Relaxed structures from a DFT study of interstitial H in amorphous In-Sb oxide (In:Sb = 5:1)

They can include metastable forms and reference structures, such as a clean host or a free molecule. Learned potentials proposed many of the starting structures, and made any amorphous part.

A periodic cell (HIn50O100Sb10, charge +1), relaxed in r2SCAN:
161
Lattice="12.7472 0 0 0 12.7472 0 0 0 12.7472" pbc="T T T"
O 10.264 1.313 0.037
In 12.223 2.264 -0.001
O 1.136 10.208 0.07
Sb 0.109 5.421 0.216
O 9.527 7.087 0.297
O 3.393 7.589 0.263
In 3.015 2.783 0.383
O 1.041 3.586 0.529
O 5.852 11.525 0.581
O 2.895 0.122 0.756
O 5.459 1.897 1.002
In 7.621 7.472 0.991
O 8.703 4.031 1.148
O 1.247 6.594 1.32
In 1.897 8.731 1.334
In 0.965 12.021 1.351
O 7.869 0.287 1.469
In 9.126 2.031 1.629
O 11.547 5.341 1.674
In 4.376 5.781 1.739
O 5.683 7.327 1.694
O 11.472 8.772 1.744
O 3.982 9.774 1.687
O 11.51 12.051 1.946
In 4.336 11.85 2.023
O 11.527 2.273 2.116
O 5.98 4.354 2.124
O 7.475 9.178 2.119
In 7.865 11.13 2.198
O 3.51 3.145 2.353
In 10.578 7.052 2.561
O 0.98 10.405 2.725
Sb 5.315 2.555 2.925
O 8.496 6.673 2.926
In 5.579 9.017 3.016
O 0.844 0.547 3.099
In 7.952 4.633 3.116
In 11.356 10.258 3.203
O 7.274 2.504 3.35
O 0.96 4.307 3.297
O 4.484 0.777 3.387
Sb 11.613 0.756 3.434
In 1.127 6.359 3.424
O 2.219 8.247 3.436
O 6.018 11.116 3.374
O 9.648 1.116 3.478
In 11.745 3.948 3.452
O 3.405 5.81 3.516
O 9.397 11.094 3.507
O 3.338 11.218 3.937
O 9.836 4.368 4.087
O 11.959 6.613 4.111
In 2.722 3.885 4.268
O 10.106 8.603 4.289
Sb 1.846 9.954 4.443
In 2.394 0.476 4.526
O 4.76 3.238 4.709
O 11.847 2.114 4.838
O 5.283 8.085 4.815
O 11.447 12.045 4.753
In 8.235 1.426 4.973
In 8.405 7.467 4.974
O 12.712 9.575 4.977
In 5.239 12.063 5.036
O 7.456 5.438 5.166
O 2.02 2.304 5.346
In 3.557 7.057 5.255
O 1.883 5.743 5.497
O 7.643 9.397 5.453
In 9.237 10.681 5.494
O 6.395 0.896 5.625
In 11.501 7.956 5.726
O 1.579 11.546 5.681
O 2.623 8.89 5.903
O 3.784 0.384 6.223
In 9.964 4.535 6.166
O 12.131 4.548 6.267
O 9.165 2.595 6.403
O 9.951 6.681 6.466
In 12.435 11.364 6.457
In 4.949 2.136 6.611
In 0.306 2.519 6.553
In 6.064 8.841 6.639
O 8.668 12.426 6.561
O 5.186 10.748 6.705
O 4.803 5.952 6.751
O 10.659 9.874 6.83
H 4.23 10.553 6.854
Sb 6.749 5.44 6.983
O 7.416 7.283 7.085
O 0.159 7.388 7.137
Sb 0.851 5.569 7.161
O 6.337 3.583 7.27
In 10.086 1.069 7.501
O 0.832 0.724 7.607
O 1.67 3.865 7.573
O 8.495 4.925 7.903
O 2.504 6.748 7.871
In 1.704 8.771 7.855
In 2.594 12.491 7.855
O 11.284 12.169 8.051
O 11.502 2.433 8.186
O 4.736 8.364 8.181
O 2.905 10.465 8.167
O 0.146 10.22 8.262
O 3.688 2.43 8.448
In 7.488 12.272 8.425
O 6.089 1.168 8.455
In 9.325 6.965 8.547
Sb 4.273 6.49 8.661
Sb 10.971 10.247 8.835
In 7.63 3.158 8.94
O 0.04 5.331 8.939
O 6.127 5.805 8.932
O 8.604 1.25 8.959
O 10.92 8.309 9.055
O 9.173 10.807 9.213
In 4.565 10.324 9.342
O 6.56 10.656 9.33
O 3.957 12.636 9.446
In 12.605 0.709 9.52
In 2.05 3.513 9.625
O 3.469 5.064 9.74
Sb 4.808 1.687 9.837
In 11.331 3.914 9.761
O 8.243 8.091 9.926
O 1.357 8.274 9.94
In 12.363 7.047 10.023
O 10.379 5.852 10.086
O 1.418 12.136 10.159
O 0.28 2.614 10.412
O 6.001 3.144 10.408
O 9.258 3.443 10.444
O 10.866 0.241 10.5
O 4.567 7.322 10.5
In 6.674 7.039 10.644
In 1.079 10.153 10.729
O 11.656 10.228 10.801
In 8.032 10.133 10.881
In 9.17 1.361 10.986
O 3.142 2.167 11.085
O 3.647 10.369 11.226
O 5.174 0.588 11.442
O 1.225 5.433 11.352
O 7.831 12.344 11.351
In 3.063 12.485 11.445
In 3.121 6.163 11.551
O 11.46 4.235 12.029
O 6.691 8.758 12.015
In 9.464 5.116 12.068
O 7.277 5.641 12.096
O 12.132 7.144 12.093
O 7.604 2.096 12.311
In 10.977 12.005 12.357
O 0.134 0.299 12.495
In 10.822 8.726 12.511
O 9.536 10.385 12.526
In 6.341 3.786 12.596
In 4.74 9.171 12.581
Sb 6.648 0.428 12.691
O 4.198 4.63 12.706

A periodic cell (HIn50O100Sb10, charge +1), relaxed in HSE06:
161
Lattice="12.7472 0 0 0 12.7472 0 0 0 12.7472" pbc="T T T"
O 10.251 1.277 0.036
In 12.193 2.252 0.022
O 1.113 10.164 0.07
Sb 0.088 5.444 0.226
In 2.977 2.886 0.348
O 9.464 7.04 0.255
O 3.41 7.595 0.257
O 1.002 3.599 0.527
O 5.83 11.55 0.602
O 2.861 0.012 0.75
O 5.497 1.885 1.01
In 7.627 7.491 1.018
O 8.733 3.991 1.178
O 1.206 6.63 1.326
In 1.933 8.73 1.337
In 0.92 11.987 1.344
O 7.869 0.268 1.476
In 9.131 1.992 1.634
O 11.545 5.358 1.687
O 5.707 7.308 1.716
O 4.007 9.754 1.685
In 4.416 5.766 1.76
O 11.354 8.76 1.796
In 4.308 11.836 2.026
O 11.493 12.036 2.001
O 11.521 2.249 2.115
O 5.99 4.329 2.117
O 7.439 9.224 2.077
O 3.52 3.126 2.318
In 7.821 11.162 2.3
In 10.578 7.021 2.651
O 0.988 10.374 2.707
Sb 5.318 2.536 2.913
O 8.494 6.668 2.937
In 5.572 9.009 3.012
O 0.833 0.519 3.095
In 7.974 4.617 3.117
In 11.305 10.259 3.232
O 0.952 4.321 3.298
Sb 11.613 0.738 3.439
O 4.485 0.769 3.371
O 7.263 2.509 3.375
In 11.75 3.914 3.435
In 1.13 6.362 3.42
O 2.222 8.246 3.441
O 5.985 11.1 3.406
O 9.65 1.121 3.494
O 3.401 5.797 3.504
O 9.357 11.073 3.584
O 3.313 11.219 3.932
O 9.87 4.415 4.097
O 11.994 6.637 4.144
In 2.719 3.869 4.234
O 10.095 8.562 4.326
Sb 1.829 9.955 4.43
In 2.377 0.471 4.517
O 4.741 3.208 4.685
O 11.872 2.118 4.811
O 5.246 8.088 4.801
O 11.428 12.063 4.771
In 8.244 1.439 4.992
In 8.411 7.446 5.01
O 12.69 9.587 4.951
In 5.213 12.072 5.041
O 7.458 5.429 5.172
In 3.535 7.059 5.246
O 1.996 2.301 5.305
O 1.887 5.75 5.497
O 7.637 9.372 5.464
O 6.402 0.885 5.605
In 9.192 10.686 5.566
In 11.507 7.96 5.745
O 1.562 11.547 5.66
O 2.588 8.894 5.889
O 3.777 0.399 6.216
In 9.987 4.533 6.177
O 12.141 4.557 6.296
O 9.216 2.585 6.393
In 12.424 11.353 6.427
In 0.311 2.529 6.544
O 9.961 6.675 6.499
In 4.979 2.127 6.604
In 6.041 8.819 6.613
O 8.663 12.44 6.61
O 5.184 10.732 6.68
O 4.812 5.966 6.751
O 10.64 9.873 6.835
H 4.237 10.547 6.864
Sb 6.747 5.438 6.981
O 7.4 7.271 7.067
O 0.166 7.386 7.139
Sb 0.865 5.579 7.16
O 6.346 3.584 7.268
O 1.682 3.877 7.544
O 0.884 0.773 7.64
In 10.087 1.082 7.566
In 1.705 8.786 7.849
In 2.61 12.486 7.848
O 8.484 4.927 7.9
O 2.519 6.769 7.865
O 11.31 12.18 8.03
O 11.511 2.459 8.179
O 4.757 8.363 8.187
O 0.145 10.212 8.182
O 2.933 10.471 8.155
O 6.07 1.142 8.446
In 7.491 12.291 8.45
O 3.726 2.444 8.454
In 9.351 6.965 8.561
Sb 4.279 6.495 8.653
Sb 10.993 10.276 8.813
O 0.093 5.352 8.947
O 6.117 5.798 8.921
O 8.571 1.293 8.976
In 7.629 3.204 8.961
O 10.916 8.351 9.103
O 9.195 10.826 9.203
In 4.58 10.311 9.335
O 6.562 10.681 9.343
In 12.657 0.733 9.521
O 3.946 12.653 9.454
In 2.101 3.49 9.567
O 3.445 5.09 9.732
Sb 4.821 1.676 9.837
In 11.38 3.924 9.762
O 8.212 8.061 9.897
O 1.329 8.315 9.924
In 12.366 7.06 10.017
O 10.417 5.843 10.053
O 1.439 12.143 10.194
O 10.876 0.384 10.447
O 0.335 2.644 10.381
O 6.009 3.124 10.404
O 9.268 3.468 10.454
O 4.576 7.303 10.486
In 6.674 7.001 10.655
In 1.079 10.171 10.744
O 11.703 10.391 10.699
In 8.045 10.098 10.835
In 9.152 1.4 10.997
O 3.178 2.188 11.098
O 3.692 10.363 11.218
O 5.199 0.587 11.435
O 1.222 5.489 11.403
O 7.854 12.335 11.377
In 3.125 6.18 11.549
In 3.106 12.468 11.455
O 11.46 4.237 12.04
O 6.693 8.732 12.003
In 9.449 5.076 12.067
O 7.269 5.572 12.062
O 12.092 7.149 12.084
In 10.972 11.993 12.207
O 7.598 2.082 12.318
O 9.6 10.337 12.399
O 0.079 0.285 12.509
In 6.329 3.755 12.597
In 10.771 8.656 12.574
In 4.759 9.172 12.578
Sb 6.659 0.411 12.697
O 4.197 4.66 12.713

A periodic cell (HIn50O100Sb10, charge +1), relaxed in r2SCAN:
161
Lattice="12.7472 0 0 0 12.7472 0 0 0 12.7472" pbc="T T T"
O 10.244 1.315 0.015
O 1.188 10.178 0.052
Sb 0.147 5.394 0.186
O 9.534 7.113 0.304
O 3.596 7.592 0.317
In 3.034 2.786 0.388
O 1.051 3.568 0.496
O 5.797 11.534 0.575
O 2.911 0.109 0.747
O 5.385 1.879 0.995
In 7.605 7.455 1.025
O 8.766 4.057 1.154
O 1.357 6.557 1.248
In 1.992 8.73 1.315
In 0.984 12.031 1.319
O 7.763 0.352 1.542
In 9.113 2.039 1.605
O 11.608 5.359 1.661
O 11.525 8.78 1.721
O 4.031 9.784 1.715
In 4.389 5.816 1.768
O 11.529 12.063 1.915
O 7.472 9.241 2.026
O 11.544 2.284 2.095
O 5.979 4.329 2.087
O 5.826 7.207 2.124
In 4.343 11.871 2.085
In 7.895 11.176 2.165
O 3.506 3.176 2.354
In 10.612 7.066 2.51
O 1.004 10.441 2.705
Sb 5.305 2.555 2.93
O 8.564 6.649 2.907
In 5.658 9.084 3.041
O 0.878 0.557 3.085
In 7.94 4.632 3.094
In 11.382 10.272 3.173
O 7.266 2.52 3.349
O 0.954 4.299 3.254
O 4.449 0.788 3.416
Sb 11.637 0.767 3.407
O 9.662 1.119 3.447
In 11.729 3.96 3.448
In 1.128 6.352 3.364
O 2.178 8.249 3.41
O 6.055 11.163 3.423
O 9.423 11.084 3.462
O 3.414 5.834 3.574
O 3.397 11.137 4.011
O 9.806 4.322 4.107
O 11.966 6.594 4.085
In 2.688 3.861 4.256
O 10.125 8.602 4.265
Sb 1.811 9.96 4.421
In 2.429 0.459 4.528
O 4.733 3.259 4.703
O 11.483 12.041 4.7
O 11.858 2.121 4.813
O 12.692 9.569 4.95
In 8.248 1.402 4.95
In 8.485 7.378 4.953
O 4.951 8.541 5.002
O 7.393 5.48 5.142
O 7.581 9.26 5.233
In 5.317 12.006 5.185
H 4.227 9.157 5.263
O 2.038 2.28 5.38
In 3.462 6.961 5.38
In 9.188 10.589 5.419
O 1.804 5.661 5.483
O 6.379 0.967 5.599
In 11.502 7.941 5.708
O 1.557 11.538 5.668
O 2.57 8.877 5.884
O 3.8 0.332 6.237
In 9.952 4.465 6.185
O 12.094 4.493 6.258
O 9.971 6.631 6.448
In 12.398 11.359 6.437
O 8.677 12.384 6.437
O 9.111 2.549 6.46
In 4.902 2.16 6.597
In 0.288 2.463 6.558
O 4.839 6.001 6.723
In 6.272 8.991 6.813
O 10.607 9.829 6.793
Sb 6.76 5.457 6.989
O 5.86 11.012 6.982
O 7.469 7.301 7.1
O 0.158 7.355 7.11
O 6.305 3.616 7.247
Sb 0.785 5.521 7.15
In 10.017 0.976 7.541
O 0.8 0.663 7.585
O 1.612 3.843 7.606
O 2.55 6.756 7.758
In 2.563 12.415 7.812
O 8.49 4.909 7.887
In 1.673 8.745 7.853
O 11.26 12.115 8.049
O 4.762 8.411 8.12
O 11.461 2.365 8.173
O 0.102 10.167 8.211
In 7.263 12.191 8.192
O 2.799 10.428 8.294
O 6.03 1.228 8.398
O 3.659 2.506 8.447
In 9.307 6.933 8.557
Sb 4.285 6.543 8.65
Sb 10.941 10.196 8.811
O 8.492 1.08 8.942
In 7.616 3.051 8.851
O 12.716 5.323 8.928
O 6.125 5.848 8.919
O 10.918 8.249 9.008
O 9.141 10.723 9.171
In 4.574 10.373 9.253
O 3.914 12.678 9.407
In 12.587 0.693 9.511
O 6.519 10.762 9.589
In 2.031 3.565 9.668
O 3.457 5.133 9.725
Sb 4.774 1.719 9.809
In 11.284 3.867 9.75
O 8.221 8.098 9.915
O 1.354 8.225 9.935
In 12.34 7.033 10.025
O 10.328 5.819 10.118
O 1.387 12.136 10.171
O 0.254 2.607 10.398
O 6.001 3.15 10.382
O 9.237 3.356 10.36
O 10.844 0.211 10.486
O 4.56 7.385 10.463
In 6.663 7.062 10.667
In 1.118 10.136 10.695
O 11.67 10.155 10.774
In 8.057 10.166 10.915
In 9.118 1.304 10.96
O 3.136 2.192 11.088
O 3.63 10.399 11.177
O 1.275 5.411 11.321
O 5.182 0.592 11.393
In 3.059 12.5 11.421
O 7.886 12.338 11.521
In 3.146 6.222 11.566
O 11.461 4.23 12.018
In 9.472 5.136 12.09
O 7.261 5.67 12.135
O 12.147 7.11 12.091
O 6.696 8.719 12.078
O 7.578 2.127 12.34
In 10.973 12.017 12.358
O 0.131 0.302 12.474
In 6.297 3.804 12.546
In 10.858 8.73 12.492
O 9.569 10.385 12.539
In 4.79 9.365 12.553
Sb 6.603 0.459 12.709
In 12.209 2.261 12.725
O 4.2 4.663 12.711

A periodic cell (HIn50O100Sb10, charge +1), relaxed in HSE06:
161
Lattice="12.7472 0 0 0 12.7472 0 0 0 12.7472" pbc="T T T"
O 10.24 1.303 0
O 1.181 10.14 0.059
Sb 0.118 5.424 0.194
O 9.492 7.084 0.271
O 3.585 7.583 0.323
In 3.001 2.912 0.354
O 1.014 3.596 0.501
O 5.792 11.565 0.605
O 2.887 12.741 0.748
O 5.435 1.891 1.004
In 7.625 7.496 1.042
O 8.757 4.017 1.16
O 1.291 6.599 1.267
In 2.003 8.723 1.322
In 0.951 12.004 1.317
O 7.786 0.344 1.53
In 9.133 2.012 1.602
O 11.589 5.369 1.666
O 11.421 8.785 1.744
O 4.053 9.765 1.719
In 4.424 5.823 1.789
O 11.505 12.058 1.94
O 7.44 9.287 2.005
O 11.538 2.267 2.09
O 5.981 4.325 2.102
O 5.842 7.225 2.099
In 4.319 11.858 2.086
O 3.509 3.155 2.328
In 7.852 11.212 2.256
In 10.615 7.054 2.567
O 0.981 10.422 2.704
Sb 5.305 2.547 2.922
O 8.563 6.646 2.914
In 5.65 9.081 3.043
O 0.865 0.535 3.077
In 7.96 4.617 3.091
In 11.344 10.278 3.187
O 0.947 4.32 3.259
O 4.461 0.784 3.401
Sb 11.637 0.754 3.404
O 7.249 2.525 3.378
In 11.734 3.933 3.428
In 1.132 6.361 3.374
O 2.169 8.259 3.409
O 9.665 1.125 3.455
O 9.389 11.068 3.523
O 6.026 11.151 3.453
O 3.415 5.835 3.571
O 3.359 11.151 3.996
O 9.831 4.348 4.106
O 11.988 6.616 4.104
In 2.682 3.849 4.23
O 10.12 8.575 4.292
Sb 1.793 9.963 4.412
In 2.412 0.455 4.518
O 4.709 3.232 4.688
O 11.483 12.046 4.697
O 11.88 2.12 4.788
O 12.682 9.571 4.944
In 8.261 1.415 4.966
In 8.49 7.364 4.975
O 4.936 8.533 4.993
O 7.407 5.474 5.157
H 4.205 9.139 5.246
In 5.304 12.029 5.184
O 2.007 2.276 5.337
O 7.59 9.237 5.254
In 3.458 6.951 5.394
O 1.813 5.659 5.487
In 9.163 10.583 5.473
O 6.398 0.96 5.616
In 11.505 7.941 5.722
O 1.541 11.541 5.658
O 2.563 8.883 5.865
O 3.795 0.352 6.226
In 9.961 4.465 6.183
O 12.096 4.494 6.284
O 9.169 2.537 6.442
In 12.385 11.333 6.412
O 9.975 6.626 6.466
O 8.682 12.389 6.468
In 4.927 2.161 6.599
In 0.288 2.461 6.553
O 4.854 6.012 6.727
In 6.257 8.983 6.801
O 10.607 9.827 6.795
O 5.874 11.008 6.939
Sb 6.766 5.458 6.994
Sb 0.788 5.521 7.144
O 0.177 7.348 7.101
O 7.458 7.294 7.102
O 6.318 3.619 7.251
O 0.859 0.712 7.635
In 10.022 0.977 7.59
O 1.616 3.849 7.58
O 2.576 6.778 7.748
In 1.685 8.758 7.847
In 2.585 12.411 7.803
O 8.484 4.907 7.885
O 11.289 12.116 8.03
O 4.791 8.407 8.143
O 11.472 2.371 8.175
O 0.107 10.157 8.161
In 7.234 12.221 8.155
O 2.836 10.434 8.275
O 6.001 1.22 8.402
O 3.685 2.519 8.46
In 9.322 6.933 8.563
Sb 4.292 6.543 8.65
Sb 10.968 10.202 8.802
O 8.462 1.113 8.94
In 7.609 3.085 8.882
O 0.009 5.333 8.932
O 6.116 5.838 8.914
O 10.925 8.26 9.019
O 9.178 10.72 9.161
In 4.587 10.356 9.265
O 3.895 12.698 9.428
In 12.627 0.701 9.521
O 6.531 10.775 9.543
In 2.063 3.54 9.616
In 11.312 3.868 9.748
O 3.424 5.156 9.716
Sb 4.772 1.716 9.824
O 8.207 8.078 9.901
O 1.336 8.253 9.918
In 12.347 7.037 10.015
O 10.348 5.804 10.091
O 1.397 12.121 10.225
O 0.289 2.626 10.382
O 5.999 3.137 10.385
O 9.251 3.363 10.367
O 10.852 0.28 10.45
O 4.573 7.357 10.462
In 6.672 7.036 10.673
In 1.097 10.133 10.719
O 11.69 10.219 10.722
In 8.063 10.162 10.864
In 9.104 1.311 10.954
O 3.159 2.231 11.104
O 3.687 10.38 11.185
O 5.185 0.599 11.406
O 1.269 5.463 11.372
In 3.093 12.462 11.44
O 7.882 12.331 11.52
In 3.15 6.228 11.564
O 11.458 4.238 12.025
In 9.459 5.112 12.069
O 7.267 5.615 12.095
O 12.107 7.119 12.074
O 6.696 8.703 12.067
O 7.574 2.107 12.318
In 10.964 12.012 12.281
O 9.602 10.364 12.442
O 0.088 0.296 12.496
In 10.815 8.694 12.515
In 6.313 3.78 12.566
In 4.803 9.332 12.57
Sb 6.612 0.451 12.713
In 12.195 2.261 12.733
O 4.213 4.699 12.728

A periodic cell (HIn50O100Sb10, charge -1), relaxed in r2SCAN:
161
Lattice="12.7472 0 0 0 12.7472 0 0 0 12.7472" pbc="T T T"
In 12.121 2.248 0.024
O 10.189 1.226 0.089
O 0.916 10.287 0.098
Sb 0.21 5.321 0.191
In 3.085 2.62 0.446
O 9.481 7.178 0.435
O 1.061 3.465 0.488
O 2.807 0.255 0.638
O 5.225 1.964 0.626
O 5.611 11.603 0.573
In 7.467 7.513 1.086
O 8.927 4.093 1.171
O 1.534 6.397 1.181
In 1.854 8.795 1.205
In 0.906 12.134 1.34
O 7.618 0.337 1.564
O 3.986 9.726 1.566
In 9.016 2.024 1.66
O 11.696 5.377 1.686
O 5.448 7.183 1.652
O 11.69 8.706 1.761
In 4.398 5.43 1.91
In 7.824 11.076 2.036
In 4.047 11.746 2.033
O 11.555 11.963 1.982
O 11.417 2.273 2.139
O 6.122 4.249 2.1
O 7.052 9.23 2.194
O 3.596 3.276 2.384
In 10.605 7 2.594
O 1.839 10.857 2.713
O 8.431 6.758 2.929
O 0.708 0.65 3.118
Sb 5.435 2.465 3.063
In 8.065 4.704 3.076
In 5.192 8.8 3.062
O 2.098 8.276 3.217
In 11.282 10.185 3.173
O 0.992 4.277 3.258
In 1.196 6.339 3.324
H 6.384 12.613 3.256
Sb 11.51 0.734 3.449
O 7.665 2.698 3.42
O 9.344 10.932 3.352
O 3.933 0.358 3.529
O 9.577 0.929 3.469
In 11.784 3.925 3.466
O 6.262 11.67 3.45
O 3.376 5.87 3.616
O 9.969 4.638 4.075
O 12.085 6.66 4.097
O 10.139 8.526 4.2
In 2.704 3.877 4.318
O 3.996 10.305 4.279
Sb 2.033 9.869 4.403
In 2.202 0.573 4.592
O 0.038 9.643 4.708
O 11.73 2.107 4.85
O 4.701 3.326 4.795
O 11.342 12.012 4.783
O 5.341 7.855 4.906
In 8.223 1.471 5.023
In 8.398 7.487 5.005
O 7.562 5.438 5.246
In 5.092 11.983 5.236
O 6.253 1.013 5.381
O 1.886 2.378 5.432
O 7.658 9.407 5.379
In 9.206 10.756 5.399
In 3.574 6.896 5.473
O 1.862 5.603 5.569
O 1.715 11.472 5.561
In 11.55 7.996 5.674
O 2.423 8.629 5.855
In 9.902 4.602 6.157
O 3.693 0.435 6.277
O 12.067 4.522 6.281
In 12.483 11.378 6.385
O 9.146 2.62 6.507
O 9.959 6.759 6.464
O 8.606 12.473 6.46
In 4.918 2.198 6.602
In 0.168 2.508 6.602
In 6.042 8.953 6.587
O 10.645 9.869 6.704
O 4.798 5.825 6.863
Sb 6.781 5.477 7.039
O 5.744 10.994 7.027
O 7.383 7.349 7.121
O 0.143 7.356 7.107
O 6.42 3.601 7.249
Sb 0.783 5.526 7.193
O 0.693 0.57 7.424
In 9.978 0.989 7.591
O 1.5 3.817 7.747
In 2.489 12.418 7.8
O 8.542 4.983 7.939
O 2.502 6.689 7.916
In 1.674 8.706 7.863
O 11.229 12.114 8.02
O 4.688 8.357 8.098
O 0.105 10.178 8.114
O 11.45 2.332 8.228
O 2.798 10.42 8.153
In 7.24 12.136 8.217
O 6.016 1.176 8.287
O 3.719 2.613 8.421
In 9.295 6.989 8.566
Sb 4.3 6.496 8.728
In 7.702 3.08 8.848
Sb 10.942 10.226 8.752
O 12.567 5.387 8.911
O 8.447 1.056 8.99
O 6.174 5.833 8.98
O 10.913 8.287 8.974
In 4.562 10.416 9.131
O 9.119 10.723 9.132
O 3.863 12.719 9.304
In 12.535 0.712 9.478
O 6.478 10.767 9.639
Sb 4.806 1.718 9.725
In 2.044 3.579 9.771
In 11.284 3.892 9.797
O 3.519 5.101 9.838
O 1.256 8.291 9.922
O 8.265 8.121 9.989
In 12.288 7.069 10.056
O 1.342 12.162 10.088
O 10.282 5.875 10.218
O 6.072 3.098 10.333
O 0.239 2.592 10.406
O 9.277 3.323 10.351
O 10.797 0.237 10.475
O 4.635 7.362 10.51
In 6.712 7.055 10.708
In 1.124 10.17 10.745
O 11.64 10.216 10.724
In 8.053 10.164 10.908
In 9.074 1.293 11.02
O 3.177 2.151 11.037
O 3.532 10.505 11.067
O 5.271 0.461 11.169
O 1.269 5.339 11.277
In 3.042 12.591 11.32
O 7.872 12.295 11.619
In 3.133 6.222 11.65
O 11.465 4.218 12.049
O 7.276 5.637 12.148
O 12.184 7.094 12.135
O 6.692 8.78 12.093
In 9.479 5.191 12.167
In 10.96 11.967 12.303
O 7.598 2.13 12.396
In 4.718 9.37 12.397
O 0.051 0.312 12.457
In 6.236 3.778 12.476
O 3.085 8.056 12.494
In 10.883 8.696 12.577
O 9.566 10.337 12.605
Sb 6.489 0.49 12.688
O 4.165 4.652 12.701

A periodic cell (HIn50O100Sb10, charge -1), relaxed in HSE06:
161
Lattice="12.7472 0 0 0 12.7472 0 0 0 12.7472" pbc="T T T"
In 12.073 2.203 0.041
O 10.148 1.16 0.084
O 0.953 10.218 0.123
Sb 0.191 5.306 0.202
O 9.289 7.061 0.263
In 3.055 2.614 0.456
O 1.018 3.434 0.508
O 2.728 0.262 0.618
O 5.194 1.94 0.599
O 5.514 11.636 0.565
In 7.468 7.567 1.128
In 1.936 8.719 1.15
O 8.947 4.039 1.158
O 1.463 6.444 1.192
In 0.83 12.082 1.35
O 7.587 0.318 1.553
O 3.985 9.73 1.576
In 9.006 1.982 1.671
O 11.699 5.361 1.708
O 5.512 7.175 1.742
O 11.476 8.587 1.828
In 4.436 5.438 1.925
In 3.95 11.765 2.01
O 11.377 2.207 2.133
O 6.127 4.244 2.128
O 11.556 11.89 2.112
O 7.02 9.309 2.157
In 7.819 11.139 2.201
O 3.602 3.273 2.387
O 1.901 10.962 2.749
In 10.634 6.865 2.815
O 8.448 6.775 2.939
In 8.105 4.709 3.029
O 0.671 0.649 3.118
Sb 5.428 2.486 3.066
In 5.193 8.837 3.077
O 2.058 8.333 3.184
In 11.241 10.102 3.212
O 0.993 4.312 3.274
In 1.215 6.362 3.327
H 6.295 12.661 3.282
O 7.744 2.729 3.428
In 11.809 3.842 3.408
O 3.945 0.362 3.514
Sb 11.485 0.682 3.479
O 9.556 0.871 3.476
O 9.343 10.872 3.454
O 6.267 11.721 3.511
O 3.369 5.896 3.599
O 10.067 4.776 4.022
O 12.19 6.739 4.206
In 2.7 3.89 4.32
O 10.149 8.468 4.295
O 3.994 10.307 4.301
Sb 2.034 9.896 4.391
In 2.204 0.58 4.539
O 0.035 9.704 4.697
O 11.723 2.128 4.81
O 4.684 3.331 4.794
O 5.321 7.886 4.906
O 11.288 12.075 4.895
In 8.23 1.495 5.032
In 8.405 7.496 5.058
O 7.632 5.421 5.262
In 5.08 12.005 5.251
O 6.271 1.026 5.393
O 1.843 2.371 5.369
O 7.664 9.42 5.397
In 3.575 6.914 5.471
In 9.196 10.786 5.496
O 1.742 11.498 5.547
O 1.895 5.606 5.59
In 11.574 8.034 5.762
O 2.386 8.632 5.828
In 9.918 4.622 6.127
O 3.695 0.473 6.253
O 12.071 4.539 6.329
In 12.527 11.44 6.375
O 9.222 2.632 6.456
O 9.984 6.753 6.523
O 8.594 12.502 6.521
In 4.947 2.208 6.594
In 0.162 2.52 6.575
In 6.041 8.964 6.581
O 10.598 9.839 6.742
O 4.821 5.839 6.838
Sb 6.798 5.476 7.029
O 5.739 11.001 7.014
O 7.369 7.342 7.08
Sb 0.806 5.523 7.199
O 0.152 7.343 7.171
O 6.44 3.605 7.251
O 0.731 0.588 7.43
In 9.97 1.021 7.651
O 1.524 3.809 7.698
In 2.529 12.428 7.767
O 8.536 4.985 7.945
O 2.529 6.715 7.91
In 1.688 8.721 7.863
O 0.099 10.156 7.994
O 11.243 12.137 7.993
O 4.704 8.362 8.088
O 11.468 2.358 8.213
O 2.806 10.434 8.16
In 7.219 12.168 8.215
O 5.985 1.152 8.271
O 3.73 2.599 8.41
In 9.339 6.982 8.587
Sb 4.319 6.496 8.698
Sb 10.969 10.264 8.717
In 7.692 3.162 8.901
O 6.174 5.824 8.946
O 8.407 1.144 9.002
O 12.694 5.375 8.962
O 10.908 8.345 9.081
In 4.566 10.405 9.133
O 9.155 10.762 9.133
O 3.858 12.713 9.301
In 12.581 0.731 9.447
O 6.485 10.769 9.609
Sb 4.801 1.696 9.707
In 2.081 3.554 9.71
In 11.34 3.888 9.796
O 3.506 5.102 9.795
O 8.209 8.088 9.926
O 1.238 8.346 9.928
In 12.312 7.074 10.047
O 1.367 12.196 10.123
O 10.339 5.844 10.16
O 6.046 3.077 10.309
O 10.794 0.436 10.403
O 0.296 2.602 10.362
O 9.281 3.372 10.407
O 4.644 7.324 10.466
O 11.738 10.475 10.554
In 6.707 7.012 10.718
In 8.063 10.116 10.841
In 1.128 10.214 10.757
In 9.026 1.325 11.036
O 3.207 2.154 11.028
O 5.282 0.453 11.145
O 3.557 10.5 11.076
O 1.291 5.346 11.342
In 3.074 12.595 11.325
In 3.166 6.187 11.616
O 7.862 12.268 11.628
O 7.226 5.481 12.014
O 11.468 4.188 12.056
In 9.406 5.069 12.085
O 12.14 7.061 12.122
O 6.689 8.757 12.074
In 10.931 11.927 12.067
O 7.553 2.1 12.39
In 6.163 3.719 12.436
In 4.762 9.425 12.423
O 9.664 10.239 12.403
O 12.707 0.249 12.484
O 3.253 7.963 12.555
Sb 6.47 0.46 12.68
O 4.15 4.647 12.732
In 10.743 8.499 12.667
